Calculated properties

| crystal | space group | case | method | result |
|---|---|---|---|---|
| YCu2Sn2 | P4/nmm | +2% biaxial strain in the (001) plane, other dimensions held | MACE-MPA-0 (machine-learned potential) | energy relative to the unstrained cell 7.836 meV/atom; mean in-plane stress, positive in tension 2.843 GPa |
| NiIrCu6 | P4/mmm | -1% biaxial strain in the (001) plane | PET-OMat-S (machine-learned potential) | energy relative to the unstrained cell 0.789 meV/atom; mean in-plane stress, positive in tension -1.128 GPa |
| tetragonal strontium tin oxide | No. 140 | +3% biaxial strain in the (001) plane | N12 | energy relative to the unstrained cell 18.27 meV/atom; mean in-plane stress, positive in tension 7.495 GPa |
| COTe | R3m | -1% uniaxial strain along [11-20] | r2SCAN+D3(BJ) | energy relative to the unstrained cell 0.071 meV/atom; uniaxial stress, positive in tension -0.082 GPa |
| rhombohedral Pb4GeS2Se3 | No. 166 | -0.5% biaxial strain in the (11-20) plane | DFT-PBEsol | energy relative to the unstrained cell 0.457 meV/atom; mean in-plane stress, positive in tension -0.570 GPa |
| Ti4AlN3 | P63/mmc | +1% biaxial strain in the (10-10) plane | MACE-MPA-0 (machine-learned potential) | energy relative to the unstrained cell 3.157 meV/atom; mean in-plane stress, positive in tension 4.365 GPa |
| tetragonal Pd5CuCd4 | No. 123 | +4.5% uniaxial strain along [110] | PET-OMAD-S (machine-learned potential) | energy relative to the unstrained cell 8.327 meV/atom; uniaxial stress, positive in tension 3.320 GPa |
| tetragonal CrPd3 | No. 139 | -1.6% biaxial strain in the (001) plane | DFT-PBEsol | energy relative to the unstrained cell 4.930 meV/atom; mean in-plane stress, positive in tension -3.779 GPa |